Calculated properties

formula, theory, remark, Em along [001] [eV], Em along [11̄0] [eV], "minimum migration barrier over directions, relative to the bulk value [eV]", "migration barrier in the easiest direction minus the bulk's, plus the segregation energy [eV]"
diffusion of the pair of substitutional S and a vacancy on Ni sites along the (110) twin boundary in MnP-type NiSi, r2SCAN meta-GGA, not checked against measurements, 2.36, 2.36, 0.21, -0.65